Task: estimate the DFT-r2SCAN result for cubic Mo4AlS8 [No. 216].
Answer: theoretical density 4.73 g/cm³, formation energy ΔEcp relative to the most competing phases -26 meV atom⁻¹ and E_coh 4.83 eV per atom

Q: What does DFT-r2SCAN give for NdGeH [Cmcm]?
A: The theoretical density is 6.97 g/cm³, the formation energy ΔEcp relative to the most competing phases is -81 meV atom⁻¹ and the DOS(EF) is 0.16 per eV per atom.